GaAlP2 [P3m1], +2% biaxial strain in the (0001) plane | DFT-PBEsol | lowest optical phonon at the zone centre (negative if imaginary) 87.30 cm⁻¹
Sc6TeSe4 [No. 12] | DFT-r2SCAN | mean distance from the Se site to its 6 nearest neighbours 2.716 Å
Y2C3N6 [No. 167], biaxially strained by +1.2% in the (0001) plane | DFT-r2SCAN | energy relative to the unstrained cell 1.039 meV/atom | mean in-plane stress, positive in tension 1.115 GPa
Ni7AgIn4 [No. 44], at 10 GPa | DFT-PBEsol | volume 13.3 Å³ per atom